Simulation summary

r2SCAN+SOC + Boltzmann transport with a constant mean free path gives hexagonal Zr4Al3 (P6/mmm) (r2SCAN structure) (remark: the same calculation in r2SCAN missed its lab check; may not be converged) an ordinary weak-field Hall coefficient at 295 K (negative if electron-like) (field along a) of 1.24 ×10⁻¹⁰ m³/C, an ordinary weak-field Hall coefficient at 295 K (negative if electron-like) (field along c) of 6.82 ×10⁻¹⁰ m³/C and an ordinary weak-field Hall coefficient at 295 K (negative if electron-like) (averaged over directions) of 3.10 ×10⁻¹⁰ m³/C.

HSE06 + Boltzmann transport with a constant relaxation time predicts that orthorhombic Sr3In4Pb (Cmcm) (r2SCAN structure, axes a < b < c) (remark: the same calculation in r2SCAN missed its lab check on Hall coefficients for a constant mean free path; the mean Hall coefficient's sign depends on the scattering that is assumed; so anisotropic that a polycrystal's value can lie far from the mean) has an ordinary weak-field Hall coefficient at 295 K (negative if electron-like) (field along a) of -17.5 ×10⁻¹⁰ m³/C, an ordinary weak-field Hall coefficient at 295 K (negative if electron-like) (field along b) of 20.7 ×10⁻¹⁰ m³/C, an ordinary weak-field Hall coefficient at 295 K (negative if electron-like) (field along c) of 72.5 ×10⁻¹⁰ m³/C and an ordinary weak-field Hall coefficient at 295 K (negative if electron-like) (averaged over directions) of 25.2 ×10⁻¹⁰ m³/C.

r2SCAN+SOC + Boltzmann transport with a constant relaxation time predicts that tetragonal LaNiBN (P4/nmm) (r2SCAN structure) (remark: the same calculation in r2SCAN missed its lab check on Hall coefficients for a constant mean free path) has an ordinary weak-field Hall coefficient at 295 K (negative if electron-like) (field along a) of -2.12 ×10⁻¹⁰ m³/C, an ordinary weak-field Hall coefficient at 295 K (negative if electron-like) (field along c) of -0.604 ×10⁻¹⁰ m³/C and an ordinary weak-field Hall coefficient at 295 K (negative if electron-like) (averaged over directions) of -1.61 ×10⁻¹⁰ m³/C.

PBEsol + Boltzmann transport with a constant relaxation time predicts that orthorhombic Nb3B4 (Immm) (r2SCAN structure, axes a < b < c) (remark: the same calculation in r2SCAN missed its lab check on Hall coefficients for a constant mean free path) has an ordinary weak-field Hall coefficient at 295 K (negative if electron-like) (field along a) of -3.23 ×10⁻¹⁰ m³/C, an ordinary weak-field Hall coefficient at 295 K (negative if electron-like) (field along b) of -0.337 ×10⁻¹⁰ m³/C, an ordinary weak-field Hall coefficient at 295 K (negative if electron-like) (field along c) of -1.23 ×10⁻¹⁰ m³/C and an ordinary weak-field Hall coefficient at 295 K (negative if electron-like) (averaged over directions) of -1.60 ×10⁻¹⁰ m³/C.